First-principles data

Formula; Case; Theory; Remark; Mean length of the stretching bonds [Å]
bare Ru(0001); "band of the antisymmetric C-H stretch of CH2 bonded to C and S (mixed with the antisymmetric C-H stretch of CH3 bonded to C; one mode per cell) at the reacting site after the step EtSH → SEt* + H* (EtSH dissociates at a bond to H), 1.0 nm² cell"; PBEsol; the product may have lower forms; 1.103